Calculated properties

Crystal & Space group & Case & Method & Result \\
\hline
Zr6VSb2 & P31m & - & r2SCAN & lattice parameter a 7.758 Å; lattice constant c 3.776 Å \\
6R-tantalum(IV) sulfide & R3m & Ta-site Fe ($\mathrm{Fe_{Ta}}$) (site 1 of 2), 1/8 substitution & r2SCAN+rVV10 & lattice parameter a 3.337 Å; lattice constant c 35.84 Å; ⟨d⟩ from the doped site to its 6 NNs 2.345 Å; relative variation of the volume per atom -0.880 % \\